We ran DFT (r2SCAN) on Y5PdAl4 in P4/mmm and found that its d_NN(Y–Pd) is 3.04 Å and its d_NN(Y–Al) is 3.11 Å.
We ran r2SCAN+rVV10 on PuI2Cl in Immm and found that its mean Bader charge on plutonium atoms is 1.86 e, its mean Bader charge on iodine atoms is -0.57 e and its mean Bader charge on chlorine atoms is -0.72 e.
When La3RhBi in Cmcm is calculated with r2SCAN+rVV10, the electric field gradient V_zz at Rh is 6.99 ×10²¹ V/m², the Rh quadrupolar asymmetry parameter η_Q is 0.96, the electric field gradient V_zz at Bi is -6.90 ×10²¹ V/m², the Bi quadrupolar asymmetry parameter η_Q is 0.26, the Bi quadrupolar coupling constant C_Q (absolute value) is 70.4 MHz and the highest nuclear quadrupole resonance frequency of bismuth is 11.7 MHz.
We ran hybrid DFT (HSE06) on Mg5SnO4(BO3)2 in C2/m and found that its theoretical E_gap with SO coupling is 5.91 eV.
We ran DFT (r2SCAN) on Sr2Pd4GaSn3 in P-4m2 and found that its Pd 4d electron count per atom (filled states) is 9.4, its occupied Pd 4d band center relative to the Fermi level is -3.28 eV, its Ga 4s electron count per atom (filled states) is 1.4, its occupied Ga 4s band center relative to the Fermi level is -6.14 eV, its Ga 4p electron count per atom (filled states) is 2.2 and its occupied Ga 4p band center relative to the Fermi level is -2.64 eV.
We ran DFT (r2SCAN) on Eu3Rh in Pnma (remark: metallic, and in good metals electrons carry most of the heat) and found that its bulk-to-shear modulus ratio is 2.19, its longitudinal sound velocity v_L is 2.56 km s⁻¹, its transverse acoustic velocity is 1.36 km s⁻¹, its average speed of sound is 1.52 km s⁻¹, its characteristic Debye temperature Θ is 145 K and its minimum lattice thermal conductivity κ_min is 0.30 W/(m K).
We ran DFT (r2SCAN) on SrAg3Au in Cmcm and found that its d_NN(Ag–Au) is 2.70 Å, its Ag–Ag nearest-neighbor distance is 2.77 Å and its d_NN(Sr–Au) is 3.25 Å.
We ran r2SCAN+rVV10 on C9H6FNO2 in P2_1/c and found that its mean Bader charge on carbon atoms is 0.33 e, its mean Bader charge on hydrogen atoms is 0.26 e, its mean Bader charge on oxygen atoms is -1.25 e, its mean Bader charge on nitrogen atoms is -1.36 e and its mean Bader charge on fluorine atoms is -0.70 e.
When Ti3Ga in I4/mmm is calculated with DFT (r2SCAN), the intensity reflection coefficient at 450 nm is 56 %, the intensity reflection coefficient at 550 nm is 58 %, the intensity reflection coefficient at 633 nm is 55 % and the intensity reflection coefficient at 650 nm is 55 %.
We ran DFT (r2SCAN) on SrPdAg4 in P-6m2 and found that its electric field gradient V_zz at Sr is 6.27 ×10²¹ V/m², its Sr quadrupolar asymmetry parameter η_Q is 0.00, its Sr quadrupolar coupling constant C_Q (absolute value) is 46.2 MHz, its highest nuclear quadrupole resonance frequency of strontium is 7.71 MHz, its electric field gradient V_zz at Pd is -6.07 ×10²¹ V/m² and its Pd quadrupolar asymmetry parameter η_Q is 0.00.
When Zr2Zn2Ga in P4/mbm is calculated with DFT (r2SCAN), the intraband plasma frequency is 3.25 eV, the rms electron group velocity at E_F is 3.78 ×10⁵ m/s, the ρ_0 × λ is 18.9 ×10⁻¹⁶ Ω m², the ω_p,min is 2.82 eV, the Drude plasma energy (maximum over directions) is 3.97 eV and the resistivity scaling figure of merit ρλ for the best axis is 11.5 ×10⁻¹⁶ Ω m².
When ZnNi4O6 in Cmcm is calculated with r2SCAN+U, the saturation magnetic polarisation J_s is 0.23 T and the spin polarization at the Fermi level is 98 %.